Calculated properties

Br2K4O(100) surface (I4/mmm), film thickness 12.8 Å | DFT-r2SCAN | electron affinity 1.26 eV
BaCaCdAs2 (Cmc21), (100) surface, 4.4 Å film | DFT-PBEsol | electron affinity 1.88 eV
Pt3S4SeTe, neutral Se on the S site (site 2 of 2) in a sheet, 36-atom supercell | HISS (remark: doubtful) | electron affinity 3.67 eV
Lu2MgO6Ti(010) surface (P2_1/c), film thickness 8.3 Å | DFT-PBEsol | electron affinity 2.90 eV
BiCsNa2(0001) surface (P-3m1), film thickness 11.4 Å | DFT-HSE06 | electron affinity 1.25 eV
PdSe6I2 (P-1), sheet, 2 layers | r2SCAN+D3(BJ) | electron affinity 4.69 eV
HgTl4S2 (P-1), (100) surface, 3.9 Å film | HISS+SOC | electron affinity 3.18 eV
MoS3SeW (Pmc2_1), isolated sheet, 3-layer | mTASK (remark: doubtful) | electron affinity 4.73 eV
PbSnO3 (R-3), (11-20) surface, 8.2 Å film | DFT-r2SCAN | electron affinity 3.34 eV
F2MnO6S2 (P-3), isolated sheet, 2-layer | r2SCAN+D3(BJ) | electron affinity 2.33 eV
MgSb2Sr2(100) surface (Cmc2_1), film thickness 9.5 Å | revTPSS | electron affinity 2.88 eV
F2O2U, isolated sheet | PBEsol+U | electron affinity 5.03 eV
Tl2SeCl2Br4 (I4/m), (101) surface, 11.6 Å film | DFT-r2SCAN | electron affinity 4.71 eV
F6PdZn(11-20) surface (R-3), film thickness 7.5 Å | DFT-PBEsol | electron affinity 8.19 eV
BiCuPdSe3(001) surface (P2_12_12_1), film thickness 20.0 Å | DFT-HSE06 | electron affinity 4.21 eV
Br2S2Zr, Sb substituting for S (site 1 of 2) in a sheet, doped with 25% antimony | WC (remark: doubtful) | electron affinity 5.21 eV
InP(110) surface, film thickness 6.2 Å | DFT-r2SCAN | electron affinity 4.50 eV [expt.: electron affinity = 4.38 eV (single crystal, (110) face, photoelectric threshold minus gap)]
RhSSb(001) surface (P2_13), film thickness 12.0 Å | DFT-PBEsol | electron affinity 4.62 eV
NiPSe3 (C2/m), isolated sheet, 2-layer | DFT-r2SCAN (remark: not the ground state) | electron affinity 4.70 eV
GaAl4N2P3 (I-4m2), (100) surface, 7.2 Å film | mBEEF | electron affinity 4.10 eV
Ca2Ni3O8 (C2/m), (110) surface, 15.0 Å film | DFT-r2SCAN | electron affinity 4.89 eV
Ca2VO4, (010) film, about 14 Å thick (on the ordered crystal's own axes), with Sr for the outermost Ca | DFT-HSE06 | electron affinity 0.87 eV
CaLaAgTe3 (P21/m), (010) surface, 8.7 Å film | TASK | electron affinity 2.94 eV
InGaAl3Sb5 (Imm2), (010) surface, 8.8 Å film | DFT-r2SCAN | electron affinity 3.98 eV